Computed values

[TASK] V_O–La complex (2 La in place of 2 Hf adjacent to the vacancy) near the HfO₂/In₂O₃ interface (both amorphous), distance from interface 1 into the amorphous HfO₂: 1.0 Å (remark: one site in one model; a metastable level in HSE06; involves a charge at which the stack's own anions bond to each other; the same calculation in HSE06 missed its lab check): ε(+2/+1) − E_VBM, a-In₂O₃ = 0.87 eV